- α-MnMoO4: DD-r2SCANH (remark: not the ground state) theoretical width of the largest electronic gap close to EF 3.667 eV, theoretical E_gap (HOMO-LUMO) 3.667 eV, largest atomic spin magnetic moment 4.364 Bohr magnetons
- Sc4IrZn3 (space group P4/mmm), neutral scandium-on-zinc antisite (Sc_Zn) (site 1 of 3), 32-atom cell: r2SCAN meta-GGA mean outward displacement of first-shell atoms from the defect site 0.100 angstrom, largest displacement of a host atom 0.111 angstrom